Crystal; Symmetry; Theory; Remark; Modulus of rigidity (Hill average) [GPa]; VRH Young's modulus [GPa]; Elastic modulus C11 [GPa]; Elastic modulus C12 [GPa]; Elastic modulus C13 [GPa]; Elastic modulus C33 [GPa]
Na6BiAs; P4/mmm; PBE; doubtful; 9.95; 25.83; 41.60; 2.99; 19.22; 25.16